Simulation summary

compound  case  method  remark  result
an O vacancy with added NH near the interface of amorphous SiO2 on amorphous InGaZnO4 (model 2)  1.2 Å into the amorphous InGaZnO4 from interface 1  HSE  one site in one model; the defect moves or rebonds away from this site; a nearby site is lower; a lower structure may be missing; not checked against measurements  passivation reaction energy (negative if exothermic) exchanging atoms with N2 molecules and H2 molecules (Fermi level at mid-gap of amorphous InGaZnO4) 1.37 eV; passivation reaction energy (negative if exothermic) from NH3, releasing H2 (Fermi level at mid-gap of amorphous InGaZnO4) 2.49 eV
a-InGaZnO₄ model prepared by cooling at 270 K/ps  O atom (bonded to 2 In and 1 Ga; 2.98 Å from the defect) at interstitial H (charge -1; as H on metal; nearest metals Zn at 1.6 Å, In at 1.8 Å, Zn at 3.0 Å, Ga at 3.2 Å and In at 3.3 Å)  r²SCAN  such values missed their lab check; a learned potential made the glass; usually not the lowest form at this charge; includes a lasting rearrangement of the glass  quadrupole coupling C_Q of ¹⁷O 4.80 MHz; field-gradient asymmetry η 0.40
a-In-Zn-O (In:Zn = 1:3) containing an H_i defect  mean across sites  DD-PBE0  a learned potential made the glass; not checked against measurements; only 7 of 28 sites gave a value; in r2SCAN it would probably ionise first at some sites; a larger cell would probably lower r2SCAN's barrier at most sites  lowest single-hop barrier (charge -1, from H on metal to a hydroxyl) 1.06 eV
electron-impact cracking of GeBrI gas to GeI⁺ + Br + 2e⁻  -  B2GP-PLYP-D3(BJ)//ωB97X-D3(BJ)  not checked against measurements  thermochemical threshold energy at 0 K 10.51 eV